{"formula": "CaZn2GaAl", "sg": "#119", "case": "(1 0 0) slab, 6.1 Å slab", "xc": "EV93", "D(E) averaged from about 0.2 eV below to about 0.2 eV above EF [states/eV per atom]": 0.561}
{"formula": "Hf3CoGa3", "sg": "C2/m", "case": "(100) surface, 9.3 Å film", "xc": "PBEsol", "E_vac − EF [eV]": 3.94}
{"formula": "Hf2ZrN", "sg": "#52", "xc": "PET-MAD-S 1.6 (machine-learned potential)", "average volume per atom [Å^3/atom]": 17.5}
{"formula": "FePd2Au", "sg": "#123", "case": "(1 1 0) slab, 5.9 Å slab", "xc": "HSE12s", "magnetic moment [μ_B/atom]": 0.99}
{"formula": "CaScHf2N4", "sg": "#74", "case": "(1 1 0) slab, 4.6 Å slab", "xc": "r²SCAN+D3(BJ)-ATM", "D(E) averaged from about 0.2 eV below to about 0.2 eV above EF [states/eV per atom]": 0.361}
{"formula": "Nb6Mo5Mn", "sg": "#71", "case": "(0 0 1) slab, 6.7 Å slab", "xc": "r2SCAN", "E_vac − EF [eV]": 4.68}
{"formula": "Cd2Sc3Ag", "sg": "#123", "xc": "r2SCAN", "average volume per atom [Å^3/atom]": 21.2}
{"formula": "hafnium germanate (HfGeO4)", "sg": "#88", "case": "Br_{O} defect, 1-in-16 replacement", "xc": "LDA", "cell spin magnetic moment [μ_B]": 0.962, "largest local spin magnetic moment μ_spin [μ_B]": 0.291}
{"formula": "Mg2PdGa8", "sg": "#123", "xc": "BEEF-vdW", "D(E) averaged from about 0.4 eV below to about 0.4 eV above EF [states/eV per atom]": 0.359}
{"formula": "TiMo3", "sg": "Cmmm", "case": "(100) surface, 9.4 Å film", "xc": "r2SCAN", "γ_surf [J m⁻²]": 3.18}
{"formula": "AgBiSF2", "sg": "#63", "case": "Te_{S} defect, 1-in-6 replacement", "xc": "r2SCAN", "remark": "doubtful", "unit-cell edge length b [angstrom]": 14.64}
{"formula": "Y3ScAg2", "sg": "#123", "case": "(1 0 1) slab, 13.6 Å slab", "xc": "r²SCAN+SOC", "E_vac − EF [eV]": 3.41}
{"formula": "Ba3ScRu2O9", "sg": "P-3m1", "xc": "WC", "D(E) averaged from about 0.4 eV below to about 0.4 eV above EF [states/eV per atom]": 0.521, "largest local spin magnetic moment μ_spin [μ_B]": 1.031}
{"formula": "Mg2Cd3S4Te", "sg": "#119", "case": "Cu_{Mg} defect, 10% Cu substitution", "xc": "DD-r²SCANH", "cell spin magnetic moment [μ_B]": 1, "largest local spin magnetic moment μ_spin [μ_B]": 0.589}
{"formula": "Cd2Zn3S2Se3", "sg": "#160", "xc": "PBEsol", "θD from the mean sound velocity [K]": 247.4}
{"formula": "SrCaAu2Sn2", "sg": "#164", "case": "(11-20) slab, 9.6 Å slab", "xc": "HSE12s", "remark": "doubtful: it includes the strain energy of another functional's geometry", "γ_surf [J m⁻²]": 0.86}